When RaSrPd2O6 (P3m1) is calculated with DFT-PBEsol (remark: doubtful: the cell and its end members may not have kept one structure), the E_mix (ref. RaPdO3 and SrPdO3, both P63mc) is 14.40 meV/atom.